DFT results

We ran DFT (PBEsol) on a Pb atom occupying a Li lattice site (Pb_Li) (4-fold site) in Li8IrO6 [No. 148] (6.25% Pb) and found that its DOS within ~0.4 eV of EF is 0.312 states/eV per atom, its spin polarisation near the Fermi level is -22.76 %, its total spin moment per cell is 0.991 μB and its highest spin moment of any atom is 0.460 μB.

We ran HISS on MoReSn2S8 [P1] and found that its DOS within ~0.4 eV of EF is 0.177 states/eV per atom.